DFT results

crystal	symmetry	case	theory	remark	result
tetragonal silicon ditelluride (SiTe$_{2}$)	I-42d	(110) facet, 11.1 Å film	GGA-PBEsol	-	calculated band gap 1.0 eV
orthorhombic W$_{3}$GeSi$_{5}$	Fmm2	-	GGA-PBEsol	-	formation energy -0.4 eV/atom
orthorhombic tantalum vanadium oxide Ta$_{3}$VO$_{10}$	Amm2	neutral vacant oxygen site ($\mathrm{Va_{O}}$) (site 5 of 6), 28-atom cell	GGA-PBE	doubtful	largest spin moment on one atom 0.704 μB
hexagonal strontium silver gold phosphide Sr$_{2}$AgAuP$_{2}$	P-6m2	neutral phosphorus-on-silver antisite defect ($\mathrm{P_{Ag}}$), 24-atom cell	GGA-PBE	-	mean outward shift of the defect site's first shell of neighbours 0.056 Å; largest shift of a host atom 0.084 Å
GeBiSbTe₄	R3m	-	DFT-LDA	-	volume 30 Å³/atom
triclinic MgCd$_{2}$ZnTeSe$_{3}$	P1	-	GGA-PBEsol	-	formation energy -0.7 eV/atom
spinel zinc indate	-	neutral vacant zinc site ($\mathrm{Va_{Zn}}$), 28-atom cell	GGA-PBEsol	doubtful	net spin moment of the cell 2 μB; largest spin moment on one atom 0.312 μB
zinc-blende gallium bismuthide	-	-	r²SCAN	-	volume 32 Å³/atom
zinc-blende HfC	F-43m	(110) surface, 7.1 Å film	GGA-PBEsol	-	ionization energy 3.4 eV
monoclinic IrCo$_{6}$ intermetallic	C2/m	-	MACE-MPA-0 (machine-learned potential)	-	bulk modulus 215 GPa
rhombohedral Nb$_{2}$CN (10-10)	R-3m	3.6 Å film	GGA-PBE	-	work function 3.5 eV
tetragonal SnSiO$_{4}$	P-42$_{1}$m	-	GGA-PBE	-	lattice constant a 4.525 Å; lattice constant c 5.975 Å